Calculated properties

In3Al3N5Sb (Cm) | r²SCAN | mean separation ⟨d⟩ between nitrogen and its 4 closest neighbors: 2.072 angstrom
ordered Ga0.75Al0.25N (Pm) | HSE | mean separation ⟨d⟩ between nitrogen and its 4 closest neighbors: 1.933 angstrom
In4AsN2P (Cm) | r²SCAN | mean separation ⟨d⟩ between nitrogen and its 4 closest neighbors: 2.248 angstrom | mean separation ⟨d⟩ between arsenic and its 4 closest neighbors: 2.557 angstrom
Sr9PN5 (Cm) | HSE | mean separation ⟨d⟩ between nitrogen and its 4 closest neighbors: 2.609 angstrom | mean separation ⟨d⟩ between phosphorus and its 4 closest neighbors: 2.953 angstrom
In3AlN2Sb2 (Pm) | r²SCAN | mean separation ⟨d⟩ between nitrogen and its 4 closest neighbors: 2.091 angstrom
GaAl4P4N (P1) | r²SCAN | mean separation ⟨d⟩ between nitrogen and its 4 closest neighbors: 1.963 angstrom
Ga4P3N (Cm) | r²SCAN | mean separation ⟨d⟩ between nitrogen and its 4 closest neighbors: 2.088 angstrom | mean separation ⟨d⟩ between phosphorus and its 4 closest neighbors: 2.329 angstrom
InGa4N4Sb (Cm) | r²SCAN | mean separation ⟨d⟩ between nitrogen and its 4 closest neighbors: 2.049 angstrom